Simulation summary

compound & system & functional & remark & ¹¹⁹Sn isotropic hyperfine parameter [MHz] & axial component b of the tin-119 hyperfine tensor (A∥ = A$_{iso}$ + 2b) [MHz] \\
\hline
rutile SnO$_2$ & substitutional Mo impurity at the Sn site, charge 0, spin 1, about C2h symmetry, nucleus: Sn with 6 O at 2.06 to 2.09 Å, 3.72 Å from the atom with the most spin, mean of 4 alike & r2SCAN on HSE06 geometries & the isotropic part lacks core polarization & -154 & -3.61 \\